| compound | symmetry | system | functional | density of states within about 0.4 eV of the Fermi level [states/eV per atom] |
|---|---|---|---|---|
| C₃Si₂Sn₇ | P3m1, no. 156 | at 6 GPa | DFT-HSE06 | 0.316 |